| formula | space group | system | method | remark | result |
|---|---|---|---|---|---|
| Co3Nb4 | P6/mmm, no. 191 | - | PBEsol+DMFT | - | largest screened d-shell local moment in the paramagnetic phase 0.190 Bohr magnetons; largest instantaneous d-electron local moment 1.755 Bohr magnetons; quasiparticle mass renormalisation 1.275 |
| V12AsP3 | Fm-3, no. 202 | - | SevenNet-0 (machine-learned potential) | - | transverse elastic wave velocity in the polycrystal 2.817 km/s; Debye temperature from elastic constants 404.1 K |
| V2Ti2GeSi | P4mm, no. 99 | W-for-vanadium substitution (W_V), 1 of 8 replaced | r²SCAN | - | DOS within ~0.4 eV of EF 0.534 states/eV per atom |
| mercury chromium selenide | Fd-3m, no. 227 | neutral vacant Se site (VSe), 28-atom simulation cell, with respect to the elemental phases | PBEsol | - | defect formation enthalpy ΔHf 1.8 eV |
| (110) TaCs2Br6 surface | Fm-3m, no. 225 | 7.5 Å thin film | PBEsol | - | DOS within ~0.2 eV of EF 1.188 states/eV per atom |
| NH4At | P-43m, no. 215 | - | r2SCAN+D3(BJ) | - | me* 0.23 m₀ |
| (10-11) Ir6Ta7 surface | R-3m, no. 166 | 13.4 Å thin film | HSE03 | - | work function 4.5 eV |
| MgSc2N | P63/mmc | (10-10) surface, 13.9 Å film | PBEsol | - | surface energy γ 1.5 J/m2 |
| β1-trinickel silicide | - | vanadium-for-Ni substitution, 1 of 24 replaced | PBEsol | - | ΔE_sub 0.8 eV |
| (110) CuPd2Fe surface | P4/mmm, no. 123 | 7.7 Å thin film | LDA | doubtful | spin polarization near EF -60.92 % |
| BiCuAuIn | P3m1, no. 156 | - | HSE06 | - | DOS within ~0.4 eV of EF 0.310 states/eV per atom |
| (100) Cu2CaAs2 surface | P4/nmm, no. 129 | 4.1 Å thin film | HSEsol | - | DOS within ~0.2 eV of EF 0.375 states/eV per atom |
| (11-20) CdTlSbBr6 surface | P312, no. 149 | 14.3 Å thin film | HISS | doubtful: it includes the strain energy of another functional's geometry | surface energy γ 0.1 J/m2 |
| (010) potassium hexafluoroarsenate surface | C2/m, no. 12 | 11.5 Å thin film | HSE06 | - | computed smallest direct gap 8.348 eV |
| Cu2Ca3O4Br2 | I4/mmm, no. 139 | freestanding sheet, number of layers: 2 | LDA | doubtful | work function 6.1 eV |
| Ag2Ni3Co5 | P3m1, no. 156 | - | PET-OMat-S (machine-learned potential) | - | formation energy per atom 0.2 eV/atom |